According to PBEsol, CaSrNb2O6 (space group P4/mmm) has a cell volume per atom of 12.8 Å³ per atom. At the rigid-ion Morse (force field) level, MgZn3O4 (space group P3m1, #156) (-1.2% biaxial strain in the (0001) plane) shows a cell volume per atom of 11.6 Å³ per atom.